Computed values

SrNi2Ge2 in I4/mmm, (1 0 0) surface, film 4.2 angstroms in thickness | PBEsol (remark: doubtful: it includes the strain energy of another functional's geometry) | surface energy: 1.12 J/m²
α-CdSO4 in Pmn21, (100) surface, 16.3 Å film | PBE | ionization potential: 7.62 eV
chalcopyrite AgGaS2 in I-42d, (1 1 0) surface, film 10.0 angstroms in thickness | PBEsol | electron affinity: 4.31 eV
InGaAs2 in P3m1 | HSE06 | theoretical widest gap near the Fermi level: 0.300 eV | theoretical gap between filled and empty levels: 0.300 eV [observed: Ga0.5In0.5As (alloy, F-43m): band gap = 0.72 eV (polycrystal, 300 K, direct, n = 5e16 to 2.5e18 cm-3, photoconductivity)]
SnSiS3 in R3c | PET-OMAD-S (machine-learned potential) | highest zone-centre vibration of the computed cell: 609.9 cm⁻¹
cubic perovskite BaZrO3, Ca dopant on a Ba site, substitution level 1/8 | PBEsol | theoretical widest gap near the Fermi level: 3.230 eV | theoretical gap between filled and empty levels: 3.230 eV [observed: undoped BaZrO3 (cubic perovskite, Pm-3m): band gap = 5.3 eV]
GaAl4P5 in Cm, neutral P vacancy (site 2 of 5), 30-atom supercell, referenced to the pure elements | r²SCAN+D3(BJ) (remark: doubtful: it includes the strain energy of another functional's geometry) | formation energy: 4.32 eV
PdAu in R-3m | PBEsol | formation energy: -0.06 eV per atom
TiNiSi in P4/nmm | PBEsol | theoretical band gap: 0.00 eV
In3Al5As8 in Amm2 | PET-OMAD-S (machine-learned potential) | formation energy: -0.33 eV per atom
hexagonal InGaO3 in P6_3/mmc, Si dopant on an In site, substitution level 1/6 | LDA | lattice constant a: 3.255 Å | lattice constant c: 11.94 Å | mean distance from the doped site to its 6 nearest neighbours: 1.846 Å | change in volume per atom: -2.719 %
HfTiO4 in C2, (1 0 0) surface, film 9.7 angstroms in thickness | HSEsol | electron affinity: 4.23 eV
In5GaSb6 in Cm | SevenNet-l3i5+D3(BJ) (machine-learned potential) | volume: 34.0 Å³ per atom
Ge4H, two-dimensional crystal | HSE06 | electron affinity: 3.89 eV
InGa2Al2Sb5 in Imm2, (1 0 0) surface, film 6.7 angstroms in thickness | PET-OMAD-S+D3(BJ) (machine-learned potential) | surface energy: 0.78 J/m²
FePtSi2 in P2_1, (0 0 1) surface, film 4.7 angstroms in thickness | WC (remark: doubtful) | electron affinity: 4.99 eV